At the HSE06 level, a Si dangling bond (backed by one Ge, one O and one Si) near the interface of HfO2/SiO2 on Si0.75Ge0.25(001) strained to Si (0.6 Å into the Si0.75Ge0.25 from interface 1, the upper (001) face of Si0.75Ge0.25 against SiO2, total charge 0, reaction: Si-H + H2S → Si-SH + H2) (remark: one path at one site in one model; an end point may not be fully relaxed; the products have a lower arrangement; not checked against measurements) shows an E_FS relative to isolated neutral passivated site + H2S(g) of 0.44 eV.